ordered Ba0.5Sr0.5Sb2 (Pm, no. 6), superlattice, 1/1 stacking by r2SCAN → average volume per atom 34.5 A^3/atom
PtAg3 (Pm-3m, no. 221) by r2SCAN → mass density 12.92 g/cm³, mean NN distance 2.867 Å, a-axis length 4.054 Å, average distance between Ag and its 12 nearest neighbours 2.867 Å
Y2CdAg (Fm-3m, no. 225) by TM (remark: doubtful: it includes the strain energy of another functional's geometry) → E_form -0.29 eV per atom
CsCl-type RuSi by r2SCAN → a-axis length 2.915 Å, mass density 8.657 g/cm³, mean NN distance 2.525 Å, average distance between Si and its 8 nearest neighbours 2.525 Å [observed: a = 2.909 Å (CsCl type), density = 8.5 g/cm³ (β, B2)]
LaScAg2Cd2P4 (P3m1, no. 156), superlattice, 2/2 stacking by HSE06 → m_e* 0.50 m_e
Ti2Co4IrPt (P4/mmm, no. 123), superlattice, 1/1 stacking by r2SCAN → electronic density of states near the Fermi level (within about 0.4 eV) 0.945 states/eV per atom
ordered SnSe0.5S0.5 (P-1, no. 2), superlattice, 4/4 stacking by r2SCAN+rVV10 → directionally averaged hole effective mass (harmonic mean) 0.148 m_e
CoPtCu (C2/m, no. 12) by MACE-MPA-0 (machine-learned potential) → E_form -0.03 eV per atom